Calculations on Al4NAs2P (space group P3m1, no. 156) with HISS yield a volume of 18.6 Å³ per atom.

With HSE03, we obtain for Ga3B2NP4 (space group R3m, no. 160) (remark: doubtful: the gap is so narrow that the bands may be inverted) an average electron effective mass of 0.21 m₀.

Calculations on NiCuZnAl (space group F-43m) with PET-OMat-S (machine-learned potential) yield a formation enthalpy of -0.31 eV per atom.

With DFT (PBEsol), we obtain for Hf3TaPd2 (space group P4mm, no. 99) a formation enthalpy of -0.41 eV per atom.